{"formula": "CaO6SnSrTi", "sg": "I-4, No. 82", "xc": "DFT (LDA)", "calculated smallest direct gap [eV]": 2.746}
{"formula": "HfLaNaO6Zr", "sg": "I-4, No. 82", "xc": "DFT (LDA)", "calculated smallest direct gap [eV]": 3.838}